rev-vdW-DF2 predicts that cleavage of the bond between Al and one CH3CH(CH2)CH3 ligand in Al(CH3CH(CH2)CH3)2(Me-amd)* yielding Al(CH3CH(CH2)CH3)(Me-amd)* and CH3CH(CH2)CH3* on the Al/Ru termination of RuAl(110) (Me-amd: N,N'-dimethylacetamidinate) has a length of the breaking Al-C bond in the transition state of 2.54 Å, a rigid-slab imaginary frequency at the first-order saddle point, given as a positive number of 105 cm^-1, a total net Bader charge of the adsorbed species in the TS geometry of -0.43 e and a change in forward activation energy on including zero-point energy of 0.00 eV.